{"formula": "gas-phase oxidative addition CoCp(CO) + NH3 → CoH(NH2)Cp(CO)", "xc": "transition-state theory with Eckart tunneling on CCSD(T)//ωB97X-D3(BJ)", "remark": "the same calculation in ωB97M-V missed its lab check on rates; needs a change of spin, so may be far slower; may be far slower at low pressure; its basis overbinds saddles with such heavy atoms, so the barrier is probably too low", "log10 of the HPL rate coefficient (cm³ molecule⁻¹ s⁻¹) on the singlet PES at 100 °C": -20.1, "log10 of the HPL rate coefficient (cm³ molecule⁻¹ s⁻¹) on the singlet PES at 200 °C": -18.9, "log10 of the HPL rate coefficient (cm³ molecule⁻¹ s⁻¹) on the singlet PES at 300 °C": -18.0, "log10 of the HPL rate coefficient (cm³ molecule⁻¹ s⁻¹) on the singlet PES at 400 °C": -17.4}
{"formula": "gas-phase ligand-exchange reaction BBr3 + Zn(C2H5)2 → BBr2CH2CH3 + Zn(C2H5)Br", "xc": "transition-state theory with Eckart tunneling on ωB97M-V//ωB97X-D3(BJ)", "remark": "not checked against measurements", "base-10 logarithm of the limiting high-pressure rate constant k_∞ in cm³ molecule⁻¹ s⁻¹ at 100 °C": -16.9, "base-10 logarithm of the limiting high-pressure rate constant k_∞ in cm³ molecule⁻¹ s⁻¹ at 200 °C": -16.6, "base-10 logarithm of the limiting high-pressure rate constant k_∞ in cm³ molecule⁻¹ s⁻¹ at 300 °C": -16.4, "base-10 logarithm of the limiting high-pressure rate constant k_∞ in cm³ molecule⁻¹ s⁻¹ at 400 °C": -16.2}
{"formula": "the gas-phase silylation TiCl4 + SiHCl3 → Ti(SiCl3)Cl3 + HCl", "xc": "transition-state theory with Eckart tunneling on ωB97M-V//ωB97X-D3(BJ)", "remark": "not checked against measurements", "base-10 logarithm of the limiting high-pressure rate constant k_∞ in cm³ molecule⁻¹ s⁻¹ at 100 °C": -42.9, "base-10 logarithm of the limiting high-pressure rate constant k_∞ in cm³ molecule⁻¹ s⁻¹ at 200 °C": -36.8, "base-10 logarithm of the limiting high-pressure rate constant k_∞ in cm³ molecule⁻¹ s⁻¹ at 300 °C": -32.8, "base-10 logarithm of the limiting high-pressure rate constant k_∞ in cm³ molecule⁻¹ s⁻¹ at 400 °C": -29.9}
{"formula": "gas-phase reaction Ru(cyclo[CHCHCHCHN])(EtCp) + Si(OH)(NH2)3 → Ru(OSi(NH2)3)(EtCp) + cyclo[CHCHCHCHNH]", "case": "second reactant: a molecular model of a silanol on nitride; surface modeled: silicon nitride", "xc": "transition-state theory with Eckart tunneling on ωB97M-V//ωB97X-D3(BJ)", "remark": "not checked against measurements; another of the model's groups binds in the highest saddle, which may lie too low; part of the path wasn't followed, so the barrier may be higher", "base-10 logarithm of the limiting high-pressure rate constant k_∞ in cm³ molecule⁻¹ s⁻¹ at 100 °C": -27.0, "base-10 logarithm of the limiting high-pressure rate constant k_∞ in cm³ molecule⁻¹ s⁻¹ at 200 °C": -24.8, "base-10 logarithm of the limiting high-pressure rate constant k_∞ in cm³ molecule⁻¹ s⁻¹ at 300 °C": -23.3, "base-10 logarithm of the limiting high-pressure rate constant k_∞ in cm³ molecule⁻¹ s⁻¹ at 400 °C": -22.3}
{"formula": "the gas-phase silylation Ru(EtCp)2 + SiH4 → Ru(EtCp)(SiH3) + EtCpH", "case": "EtCpH: 1-ethylcyclopentadiene", "xc": "transition-state theory with Eckart tunneling on PBE0-D3(BJ)//ωB97X-D3(BJ)", "remark": "not checked against measurements; in ωB97M-V at 300 °C it's limited by the products' separation, so only an upper bound", "base-10 logarithm of the limiting high-pressure rate constant k_∞ in cm³ molecule⁻¹ s⁻¹ at 100 °C": -46.4, "base-10 logarithm of the limiting high-pressure rate constant k_∞ in cm³ molecule⁻¹ s⁻¹ at 200 °C": -37.8, "base-10 logarithm of the limiting high-pressure rate constant k_∞ in cm³ molecule⁻¹ s⁻¹ at 300 °C": -32.2, "base-10 logarithm of the limiting high-pressure rate constant k_∞ in cm³ molecule⁻¹ s⁻¹ at 400 °C": -28.2}
{"formula": "gas-phase reaction MoOCl4 + SiCl(OSiH3)3 → Mo(OSi(OSiH3)3)Cl5", "case": "second reactant: a molecular model of a chloride; surface modeled: silica", "xc": "transition-state theory with Eckart tunneling on ωB97M-V//ωB97X-D3(BJ)", "remark": "not checked against measurements", "base-10 logarithm of the limiting high-pressure rate constant k_∞ in cm³ molecule⁻¹ s⁻¹ at 100 °C": -35.1, "base-10 logarithm of the limiting high-pressure rate constant k_∞ in cm³ molecule⁻¹ s⁻¹ at 200 °C": -31.3, "base-10 logarithm of the limiting high-pressure rate constant k_∞ in cm³ molecule⁻¹ s⁻¹ at 300 °C": -28.8, "base-10 logarithm of the limiting high-pressure rate constant k_∞ in cm³ molecule⁻¹ s⁻¹ at 400 °C": -27.0}
{"formula": "gas-phase silylation Si(CH3)3(N(CH3)2) + SiH4 → CH3N(CH3)Si(CH3)2SiH3 + CH4", "xc": "transition-state theory with Eckart tunneling on ωB97M-V//ωB97X-D3(BJ)", "remark": "not checked against measurements", "base-10 logarithm of the limiting high-pressure rate constant k_∞ in cm³ molecule⁻¹ s⁻¹ at 100 °C": -56.9, "base-10 logarithm of the limiting high-pressure rate constant k_∞ in cm³ molecule⁻¹ s⁻¹ at 200 °C": -47.8, "base-10 logarithm of the limiting high-pressure rate constant k_∞ in cm³ molecule⁻¹ s⁻¹ at 300 °C": -41.8, "base-10 logarithm of the limiting high-pressure rate constant k_∞ in cm³ molecule⁻¹ s⁻¹ at 400 °C": -37.6}
{"formula": "the gas-phase oxidative addition MoCp(CO)(NO) + CH3CH2I → Mo(C2H5)CpI(CO)(NO)", "xc": "transition-state theory with Eckart tunneling on r2SCAN-D4//ωB97X-D3(BJ) (ωB97X-V for some structures)", "remark": "the same calculation in ωB97M-V missed its lab check on rates; may be far slower at low pressure; backside and radical paths weren't searched", "base-10 logarithm of the limiting high-pressure rate constant k_∞ in cm³ molecule⁻¹ s⁻¹ at 100 °C": -13.9, "base-10 logarithm of the limiting high-pressure rate constant k_∞ in cm³ molecule⁻¹ s⁻¹ at 200 °C": -14.3, "base-10 logarithm of the limiting high-pressure rate constant k_∞ in cm³ molecule⁻¹ s⁻¹ at 300 °C": -14.5, "base-10 logarithm of the limiting high-pressure rate constant k_∞ in cm³ molecule⁻¹ s⁻¹ at 400 °C": -14.6}
{"formula": "gas-phase protolysis Ru(EtCp)(dmpd) + HCl → Ru(EtCp)Cl + Hdmpd", "case": "Hdmpd: 2,4-dimethyl-1,3-pentadiene, dmpd: 2,4-dimethylpentadienyl", "xc": "transition-state theory with Eckart tunneling on PBE0-D3(BJ)//ωB97X-D3(BJ)", "remark": "the same calculation in ωB97M-V missed its lab check on rates", "base-10 logarithm of the limiting high-pressure rate constant k_∞ in cm³ molecule⁻¹ s⁻¹ at 100 °C": -20.8, "base-10 logarithm of the limiting high-pressure rate constant k_∞ in cm³ molecule⁻¹ s⁻¹ at 200 °C": -19.1, "base-10 logarithm of the limiting high-pressure rate constant k_∞ in cm³ molecule⁻¹ s⁻¹ at 300 °C": -18.1, "base-10 logarithm of the limiting high-pressure rate constant k_∞ in cm³ molecule⁻¹ s⁻¹ at 400 °C": -17.4}
{"formula": "gas-phase formation of Ni(CH2CHCH2)(HCOO) and CH3CHCH2 from Ni(CH2CHCH2)2 and HCOOH by protonolysis", "xc": "transition-state theory with Eckart tunneling on r2SCAN-D4//ωB97X-D3(BJ)", "remark": "the same calculation in ωB97M-V missed its lab check on rates", "base-10 logarithm of the limiting high-pressure rate constant k_∞ in cm³ molecule⁻¹ s⁻¹ at 100 °C": -15.1, "base-10 logarithm of the limiting high-pressure rate constant k_∞ in cm³ molecule⁻¹ s⁻¹ at 200 °C": -15.0, "base-10 logarithm of the limiting high-pressure rate constant k_∞ in cm³ molecule⁻¹ s⁻¹ at 300 °C": -14.9, "base-10 logarithm of the limiting high-pressure rate constant k_∞ in cm³ molecule⁻¹ s⁻¹ at 400 °C": -14.8}
{"formula": "gas-phase ligand-exchange reaction Rh(CH2CHCH2)(CO)2 + SiH3N(CH3)2 → Rh(N(CH3)2)(CO)2 + SiH3CH2CHCH2", "xc": "transition-state theory with Eckart tunneling on r2SCAN-D4//ωB97X-D3(BJ)", "remark": "not checked against measurements", "base-10 logarithm of the limiting high-pressure rate constant k_∞ in cm³ molecule⁻¹ s⁻¹ at 100 °C": -32.4, "base-10 logarithm of the limiting high-pressure rate constant k_∞ in cm³ molecule⁻¹ s⁻¹ at 200 °C": -29.1, "base-10 logarithm of the limiting high-pressure rate constant k_∞ in cm³ molecule⁻¹ s⁻¹ at 300 °C": -26.9, "base-10 logarithm of the limiting high-pressure rate constant k_∞ in cm³ molecule⁻¹ s⁻¹ at 400 °C": -25.3}
{"formula": "vapor-phase conversion of Ru(CO)4 into Ru(SiH3)2(CO)4 via Si2H6 oxidative addition", "xc": "transition-state theory with Eckart tunneling on r2SCAN-D4//ωB97X-D3(BJ)", "remark": "the same calculation in ωB97M-V missed its lab check on rates; overstated, as the saddle lies below the reactants; may be far slower at low pressure", "base-10 logarithm of the limiting high-pressure rate constant k_∞ in cm³ molecule⁻¹ s⁻¹ at 100 °C": -12.9, "base-10 logarithm of the limiting high-pressure rate constant k_∞ in cm³ molecule⁻¹ s⁻¹ at 200 °C": -13.4, "base-10 logarithm of the limiting high-pressure rate constant k_∞ in cm³ molecule⁻¹ s⁻¹ at 300 °C": -13.7, "base-10 logarithm of the limiting high-pressure rate constant k_∞ in cm³ molecule⁻¹ s⁻¹ at 400 °C": -13.8}